First-principles data

compound	symmetry	method	result
LaMgRhSn$_{2}$	P4/nmm, no. 129	r²SCAN	Bader partial charge averaged over La sites 1.55 e; Bader partial charge averaged over Mg sites 1.43 e; Bader partial charge averaged over Rh sites -1.15 e; Bader partial charge averaged over Sn sites -0.91 e
C$_{12}$H$_{10}$O$_{2}$S$_{2}$	P2$_{1}$/c, no. 14	r2SCAN+rVV10	Bader partial charge averaged over C sites 0.07 e; Bader partial charge averaged over H sites 0.06 e; Bader partial charge averaged over O sites -1.17 e; Bader partial charge averaged over S sites 0.41 e
NiPtCu	Imm2, no. 44	r²SCAN	Bader partial charge averaged over Ni sites 0.33 e; Bader partial charge averaged over Pt sites -0.58 e; Bader partial charge averaged over Cu sites 0.26 e
AgSbF$_{7}$	Pnma, no. 62	r²SCAN	Bader partial charge averaged over Ag sites 1.37 e; Bader partial charge averaged over Sb sites 3.40 e; Bader partial charge averaged over F sites -0.68 e
Mn$_{2}$CoAl	F-43m, no. 216	r²SCAN	Bader partial charge averaged over Mn sites -0.13 e; Bader partial charge averaged over Co sites -1.13 e; Bader partial charge averaged over Al sites 1.40 e
Pb2YInS5	Cmc21	r2SCAN+rVV10	Bader partial charge averaged over Pb sites 1.11 e; Bader partial charge averaged over Y sites 2.02 e; Bader partial charge averaged over In sites 1.31 e; Bader partial charge averaged over S sites -1.11 e
triclinic C₁₃H₈BrClFNO	P1̄, No. 2	r2SCAN+rVV10	Bader partial charge averaged over C sites 0.18 e; Bader partial charge averaged over H sites 0.15 e; Bader partial charge averaged over O sites -1.21 e; Bader partial charge averaged over N sites -1.34 e; Bader partial charge averaged over Br sites -0.05 e; Bader partial charge averaged over Cl sites -0.26 e
La5Ni2Pd5	C2/m	r²SCAN	Bader partial charge averaged over La sites 1.42 e; Bader partial charge averaged over Ni sites -0.63 e; Bader partial charge averaged over Pd sites -1.17 e